Simulation summary

With r²SCAN+rVV10, we obtain for cadmium at the germanium position in α-GeSe a Bader charge of the Cd atom (defect charge 0) of 0.81 e, a Bader charge of the Cd atom (defect charge -1) of 0.62 e and a Bader charge of the Cd atom (defect charge -2) of 0.47 e.
With r2SCAN, we obtain for cadmium at the aluminum position in normal spinel MgAl2O4 a Bader charge of the Cd atom (defect charge -1) of 1.25 e.
With r²SCAN+rVV10, we obtain for cadmium at the indium position in cubic In3AlAs4 (P-43m) (an ordered alloy) a Bader charge of the Cd atom (defect charge 0) of 0.54 e and a Bader charge of the Cd atom (defect charge -1) of 0.54 e.
With r2SCAN, we obtain for cadmium at the lithium position in ferroelectric LiTaO3 (R3c) a Bader charge of the Cd atom (defect charge +1) of 1.34 e.